First-principles data

[r²SCAN+rVV10] H-passivated 4H-SiC(000-1), one H on each outermost C, after 2.0 H per nm² have been taken up, 0.98 nm^2 surface supercell (remark: a rebuilt layer, which a real surface needn't reach; from a provisional projection; on the hexagonally stacked one of this polytype's two terraces): ⟨ICOHP⟩ of intact Si–C back bonds, before modification, surface Si sites taking up 1 added H = -7.27 eV, ⟨ICOHP⟩ of intact Si–C backbonds, after modification, surface Si with 1 added H = -7.02 eV